Computed values

* TaMnGe4 (100) (#12), 4.1 Å thick: PBEsol mean distance to the nearest neighbour 2.609 Å, distance between the film's outermost nuclei 2.623 Å, shortest distance between two atoms 2.581 Å
* HfSiC2 (11-20) (#160), 6.6 Å thick: PBEsol mean distance to the nearest neighbour 1.914 Å, distance between the film's outermost nuclei 5.242 Å, shortest distance between two atoms 1.815 Å
* Fe5Ni (11-20) (#166), 7.8 Å thick: PBE mean distance to the nearest neighbour 2.336 Å, distance between the film's outermost nuclei 5.926 Å, shortest distance between two atoms 2.213 Å
* CsCl-type ruthenium monosilicide (110), 12.5 Å thick: PBE mean distance to the nearest neighbour 2.490 Å, distance between the film's outermost nuclei 10.45 Å, shortest distance between two atoms 2.434 Å
* Zr3HfSe8 (#25), ultrathin sheet, thickness of 2 layers: PBE+D3(BJ) mean distance to the nearest neighbour 2.596 Å, height between the outermost atoms 13.80 Å, mean spacing of the layers 7.797 Å
* Au2Cu (0001) (#164), 6.6 Å thick: PBEsol mean distance to the nearest neighbour 2.647 Å, distance between the film's outermost nuclei 4.170 Å, shortest distance between two atoms 2.647 Å
* VBr3 (vanadium tribromide), ultrathin sheet: PBE mean distance to the nearest neighbour 2.546 Å, height between the outermost atoms 2.931 Å, lattice constant a 6.627 Å, mean distance from V to its 6 nearest neighbours 2.546 Å
* Li3Ga2 (0001) (#166), 18.4 Å thick: PBEsol (remark: doubtful) mean distance to the nearest neighbour 2.609 Å